Computed values

Task: estimate the PBEsol+SOC result for a Mn atom occupying a Ni lattice site (next to 1 Pd and 6 Te) in rhombohedral CoPdNi₂Te₆ [R3, rhombohedral] (1 in 6).
Answer: N(E) within ~0.4 eV of EF 0.658 states/eV per atom, total magnetic moment per cell 2.565 μB, highest spin moment of any atom 2.522 μB and largest absolute orbital contribution to an atom's magnetic moment 0.099 μB

Q: What does optB88-vdW give for Bi substituting for Ti in W2TiMoTe8 [Pmm2] (1 in 4)?
A: The N(E) within ~0.4 eV of EF is 0.393 states/eV per atom.